{"compound": "tetragonal ordered InP₀.₂₅As₀.₂₅Sb₀.₅", "space_group": "No. 82", "method": "PBEsol", "bulk modulus [GPa]": 51}
{"compound": "PtNiSi4", "space_group": "R-3m", "method": "HSE06", "bulk modulus [GPa]": 164}
{"compound": "tetragonal Nb₃TiMo₄", "space_group": "No. 123", "method": "PBEsol", "bulk modulus [GPa]": 220}
{"compound": "Rb2Li2GeO4", "space_group": "C2/m", "method": "PBEsol", "bulk modulus [GPa]": 72}
{"compound": "orthorhombic CdPbPAs", "space_group": "No. 24", "method": "r²SCAN", "bulk modulus [GPa]": 52}
{"compound": "monoclinic CaPtAs₂O₈", "space_group": "No. 12", "method": "PBEsol", "bulk modulus [GPa]": 65}
{"compound": "monoclinic Ti₂TaCu₃", "space_group": "No. 10", "method": "PBEsol", "bulk modulus [GPa]": 155}
{"compound": "Y2C3N6", "space_group": "C2/m", "method": "PBEsol", "bulk modulus [GPa]": 109}
{"compound": "monoclinic Sr₂TiPbO₆", "space_group": "No. 12", "method": "PBEsol", "bulk modulus [GPa]": 149}
{"compound": "tetragonal VSiSb", "space_group": "No. 129", "method": "PET-MAD-S 1.6 (machine-learned potential)", "bulk modulus [GPa]": 138}
{"compound": "orthorhombic ordered BaZn₂Al₀.₅Ga₀.₅Ge", "space_group": "No. 38", "method": "PET-MAD-S 1.6 (machine-learned potential)", "bulk modulus [GPa]": 53}
{"compound": "tetragonal ScHfAl", "space_group": "No. 129", "method": "PBEsol", "bulk modulus [GPa]": 78}